Computed values

CaHf2Pt2 in I4/mmm by rVV10 → E_f -0.9 eV/atom
SnCdPb2Se4 in No. 166 by DFT-PBEsol → lowest ω_opt(Γ) (< 0 if imaginary) 41.43 cm⁻¹
Pb3CdSe3Te in No. 160 by DFT (LDA) → Debye temperature Θ_D from the average sound velocity 121.6 K
CsRbLi4As2 in Pmm2 by DFT-PBEsol → E_f -0.6 eV/atom
GaAlSe5 in No. 82, external pressure of 2 GPa by DFT-PBEsol (remark: without LO-TO splitting) → highest phonon wavenumber at q = 0 (without LO–TO splitting) 376 cm⁻¹
ordered PtSi0.75Ge0.25 in No. 6 by DFT-r2SCAN → ρ 12.61 g/cm³, ⟨d_NN⟩ 2.425 angstrom, a-axis length 5.665 angstrom, cell parameter along the b axis 3.626 angstrom, lattice constant c 6.008 angstrom, ∠(a, c) of the conventional cell 90.19 degrees
ordered Cs0.4Li0.6I in No. 12, external pressure of 8 GPa by DFT-PBEsol → static dielectric constant κ 8
V3S3SeTe2 in No. 8, in the Mo3S3SeTe2 lattice by DFT (LDA) → total magnetic moment per atom 0.0 μ_B/atom